{"compound": "CaMgSi2O6 (amorphous)", "system": "reaction Si-O + NH3 → Si-NH2 + H-O of one molecule with one Si-O bond, reactant state with adjacent molecule, typical Si–O bond 1.68 Å, attacked Si with 4 O, leaving O bonded to 2 Si and 1 Ca, angles to the bond 89° and 124°", "method": "r2SCAN+rVV10", "remark": "a learned potential made the glass; other bonds change too", "d(Si–O) between the attacked and leaving atoms [Å]": 1.69, "internuclear distance r between the attacked silicon and the nitrogen of the attacking molecule [Å]": 2.82, "distance of the transferred hydrogen atom from the molecule's nitrogen atom [Å]": 1.02, "distance between the leaving-group oxygen and the transferring hydrogen [Å]": 3.48}
{"compound": "cubic Y2O3", "space_group": "Ia-3", "system": "(H_i + H_i) complex, defect charge -1, electron spin 1/2, point symmetry ~C3", "method": "PBEsol on HSE06 geometries", "remark": "this charge is never the stable one", "total net spin on hydrogen atoms [electrons]": 0.53, "total net spin on oxygen atoms [electrons]": 0.45, "total net spin on yttrium atoms [electrons]": 0.02}
{"compound": "Ru(PF3)4 adsorbed on I-precovered Ru(0001) with 2.5 I atoms per nm²", "system": "periodic surface cell of 1.59 square nanometres", "method": "rev-vdW-DF2", "remark": "an adsorbed state may be short-lived; the layer has a lower arrangement that the search missed; the search may have missed a lower arrangement of the layer", "shortest adsorbate-surface Ru-Ru bond length [Å]": 2.66, "smallest bond length between P of the adsorbate and Ru of the surface [Å]": 2.34, "smallest bond length between F of the adsorbate and Ru of the surface [Å]": 2.33, "largest Ru-P bond length inside the adsorbate [Å]": 2.42, "largest F-P bond length inside the adsorbate [Å]": 1.69}
{"compound": "amorphous oxide of Ga and Zn in the atomic ratio 1:2", "system": "O atom (bonded to 4 Zn; to 5 Zn without the defect; 2.86 Å from the defect) at an O vacancy holding one H (charge +1; as H on metal; the missing O was bonded to 1 Ga and 3 Zn; nearest metals Ga at 1.9 Å, Zn at 2.0 Å, Zn at 2.5 Å, Zn at 2.6 Å and Zn at 3.5 Å)", "method": "r²SCAN", "remark": "such values missed their lab check; a learned potential made the glass", "¹⁷O quadrupolar coupling constant C_Q [MHz]": 2.46, "asymmetry ηQ of the quadrupole coupling tensor": 0.69}
{"compound": "amorphous Si2N2O with 1.7 NH2, 3.4 OH and 3.4 NH per nm²", "system": "etch step (*N)(*O)2Si(NH2) + HCl(g) → (*N)(*O)SiCl(NH2) + *OH (HCl breaking the Si-O back bond), at the Si that starts bonded to O at 1.63, O at 1.64, N at 1.71 and N at 1.72 Å, whose 1.63 Å bond breaks, 1.18 nm² cell", "method": "r2SCAN+rVV10", "remark": "its edge-sharing tetrahedra may be unusually reactive; one patch of a glass that a learned potential made; one site of one small amorphous model; the surface is metastable, as it has a lower form", "change in the slab's outward dipole per simulation cell from the unreacted surface to the products before desorption [e Å]": -0.24}
{"compound": "the reaction CH3CH2OH* → CH3CH2O* + H* on Mo(110) precovered with 2.3 (EtCp) per nm²", "system": "1.75 nm² cell", "method": "rev-vdW-DF2", "remark": "this method missed its lab check on clean surfaces' barriers", "activation barrier relative to the adsorbed reactant [eV]": 0.16, "reverse activation energy relative to the separately adsorbed products [eV]": 1.91}
{"compound": "gaseous Ni(Me-amd)2", "system": "name: bis(N,N'-dimethylacetamidinato)nickel", "method": "ωB97X-D3(BJ)", "Ni Hirshfeld charge [e]": 0.18, "Hirshfeld charge on each N,N'-dimethylacetamidinato ligand [e]": -0.09}
{"compound": "hydroxylated (0001) surface of α-Al2O3 at a bridging OH coverage of 15.3 nm⁻²", "system": "band of the O-H stretch of hydrogen-bonded OH bonded to Hf (one mode per cell) at the reacting site after the step O-H* + O-Hf(OH)3* → (O)2Hf(OH)2* + H2O (earlier: HfCl4 binds at O-H and loses Cl as HCl, then H2O replaces the grafted group's Cl with OH, releasing HCl (three times)), slab model with a cell area of 1.4 nm²", "method": "rev-vdW-DF2", "remark": "the product may have lower forms", "d_avg of the bonds involved in the stretching mode [Å]": 0.977}
{"compound": "β-Si3N4", "space_group": "P63/m", "system": "point defect Hg_Si, charge -3, spin 1/2, about Cs symmetry, nucleus: N with 2 Si at 1.64 Å and 1 Hg at 2.42 Å, 2.42 Å from the atom with the most spin, mean of 2 alike", "method": "HSE", "remark": "this charge is never the stable one", "Np↑ − Np↓ in the atom's PAW sphere [electrons]": 0.023}
{"compound": "As2Se3 (amorphous)", "system": "one NH3 molecule", "method": "PBE0-D3(BJ) on r2SCAN+rVV10 geometries", "remark": "not checked against measurements; a learned potential made the glass; in some cells one of the path's saddles is unconfirmed, so the barrier may be too low, or a lower path may be missing", "median permeation barrier over 5 cells (highest point on the lowest-barrier path through the glass, relative to the free gas) [eV]": 0.32}
{"compound": "monoclinic HfO2", "space_group": "P21/c", "system": "F on O's site next to Lu on Hf's site, in its lowest form at each charge", "method": "HSE", "remark": "the supercell may bias an open shell's anisotropy; not checked against measurements", "∂E^f/∂ε_biax, (001) plane, tensile ε > 0, q = -1, EF = VBM [meV/%]": -129, "strain sensitivity of the charged-state formation energy at the VBM, q = -1, uniaxial tensile stress along [100], signed per unit tensile strain [meV/%]": -96}
{"compound": "the gas-phase protolysis Mo((CH3)3CN)2(N(CH3)2)2 + CH3CH(CH3)OH → Mo(CH3CH(CH3)O)((CH3)3CN)2(N(CH3)2) + HN(CH3)2", "method": "ωB97M-V//ωB97X-D3(BJ)", "remark": "this method missed its lab check on transition metals' reaction enthalpies", "enthalpy of reaction at 298 K [kJ/mol]": -34.4, "reaction free energy ΔG at 100 °C and 1 bar [kJ/mol]": -24.7, "reaction free energy ΔG at 200 °C and 1 bar [kJ/mol]": -22.0, "reaction free energy ΔG at 300 °C and 1 bar [kJ/mol]": -19.3, "reaction free energy ΔG at 400 °C and 1 bar [kJ/mol]": -16.5}
{"compound": "HfSi2", "space_group": "Cmcm", "system": "free-standing 1.09 nm thick (001) film, 6 atomic layers", "method": "r²SCAN", "relaxed d_1,2 (top layer = 1) [Å]": 1.764, "relaxed d_2,3 (top layer = 1) [Å]": 1.870, "relaxed d_3,4 (top layer = 1) [Å]": 1.813}
{"compound": "α-quartz SiO2", "system": "(S_O + Ga_Si) complex, charge +2, spin 1/2, about C1 symmetry, nucleus: Si with 3 O at 1.58 to 1.60 Å and 1 S at 2.35 Å, 2.35 Å from the atom with the most spin", "method": "r2SCAN on HSE06 geometries", "Voronoi spin population of the atom [electrons]": -0.003}
{"compound": "ZrSiO4", "space_group": "I41/amd", "system": "point defect He_i, in the energetically most favorable arrangement on its migration route", "method": "GGA-PBEsol", "remark": "not checked against measurements", "relaxation volume ΔV_rel of the 0 charge state [Å³]": 2.3}
{"compound": "amorphous In-Ga-Zn-O (In:Ga:Zn = 5:1:3)", "system": "O atom (bonded to 2 In and 1 Zn; to 3 In and 1 Zn without the defect; 2.40 Å from the defect) at interstitial H (charge -1; as a hydroxyl; nearest metals In at 2.3 Å, Zn at 2.5 Å, In at 2.5 Å, In at 2.7 Å and Zn at 3.0 Å)", "method": "HSE06 on r2SCAN geometries", "remark": "such values missed their lab check; a learned potential made the glass; metals trap two of the electrons, and in HSE06 such forms are almost never as stable as charge +1; includes a lasting rearrangement of the glass", "¹⁷O quadrupolar coupling constant C_Q [MHz]": 5.00}